First-principles data

| Crystal | Case | Theory | Remark | Core-level Hf 4f7/2 binding energy (from the vacuum level of the adsorbate-free surface, calibrated to one measured line) [eV] |
|---|---|---|---|---|
| fluorinated monoclinic HfO2(-111), with 18.3 F per nm² | surface Hf atom (bonded to 3 O and 4 F, and to O of the adsorbate; 2.1 Å below the adsorbate-free surface's top heavy atom) beside intact adsorbed MeOH, coverage 0.76 per nm² | HSE06 ΔSCF on r2SCAN+rVV10 geometries | its lab check passed, but had no case like this; the surface is metastable, as it has a lower form; its calibration, in a metal, may not carry over; a bond of the surface opens; less sure for a transition metal in a compound | 24.96 |